Task: estimate the r2SCAN meta-GGA result for Y₃Rh₄As₄ in Immm.
Answer: band centre from the Fermi level (filled shells, As 4p) -4.20 eV

Task: estimate the r2SCAN meta-GGA result for InCr₄S₈ in F-43m.
Answer: band centre from the Fermi level (filled shells, S 3p) -2.92 eV

Task: estimate the r2SCAN+rVV10 result for La₆CSe₅ in C2/m.
Answer: band centre from the Fermi level (filled shells, Se 4p) -4.22 eV

Q: What does r2SCAN+rVV10 give for Y₅SiTe₄ in I4/m?
A: The band centre from the Fermi level (filled shells, Te 5p) is -4.39 eV.

Task: estimate the r2SCAN+rVV10 result for La₆GeSb₂Te₃ in C2/m.
Answer: band centre from the Fermi level (filled shells, Te 5s) -11.92 eV, electrons per atom (filled shells, Te 5p) 4.5 and band centre from the Fermi level (filled shells, Te 5p) -3.67 eV

Q: What does r2SCAN meta-GGA give for La2Ni3CuAs4 in P-4m2?
A: The band centre from the Fermi level (filled shells, Cu 3d) is -3.46 eV, the electrons per atom (filled shells, As 4s) is 1.6, the band centre from the Fermi level (filled shells, As 4s) is -11.66 eV, the electrons per atom (filled shells, As 4p) is 3.7 and the band centre from the Fermi level (filled shells, As 4p) is -4.02 eV.

Task: estimate the r2SCAN meta-GGA result for Cr₂GeS₄ in Fd-3m.
Answer: band centre from the Fermi level (filled shells, S 3p) -4.47 eV

Task: estimate the r2SCAN+rVV10 result for Y4Te3S in R-3m.
Answer: band centre from the Fermi level (filled shells, S 3p) -5.63 eV